Simulation summary

1. La$_2$AsTe (R-3m), +1% biaxial strain parallel to (11-20): DFT-PBEsol density of states within about 0.2 eV of the Fermi level 0.445 states/eV per atom, mean Fermi velocity 5.356 10⁵ m/s, energy relative to the unstrained cell 2.227 meV/atom, mean in-plane stress, positive in tension 1.157 GPa